At the LAK level, C substituting for N (site 2 of 8) in GeSi2N4 (space group Pm) (6.25% C) shows a computed maximum gap around the Fermi energy of 1.841 eV and a computed gap between the highest occupied and lowest unoccupied levels of 1.595 eV.